Q: What does PBE+D3(BJ) give for a 2D sheet of TiPt$_{2}$Se$_{3}$S$_{3}$ (remark: doubtful)?
A: The electron affinity χ is 5.41 eV.

Task: estimate the DFT-PBEsol result for a sheet of In2GaSe3 (+0.5% uniaxial strain along a shortest lattice vector).
Answer: electron affinity χ 4.26 eV

Q: What does DFT-HSE06 give for a 2D sheet of germanium monosulfide (fixed GeSe cell)?
A: The electron affinity χ is 3.27 eV.

Q: What does DFT-r2SCAN give for a sheet of SnSSe (remark: doubtful)?
A: The electron affinity χ is 5.36 eV.

Task: estimate the LAK result for a 2D sheet of hafnium diselenide.
Answer: electron affinity χ 4.77 eV

Task: estimate the HSE03 result for a 2D sheet of MoSSe (remark: doubtful).
Answer: electron affinity χ 4.26 eV

Task: estimate the DFT-r2SCAN result for a 2D sheet of ordered GaSe$_{0.5}$S$_{0.5}$ (remark: doubtful).
Answer: electron affinity χ 3.74 eV

Task: estimate the DFT-PBE result for a 2D sheet of tungsten telluride.
Answer: electron affinity χ 3.58 eV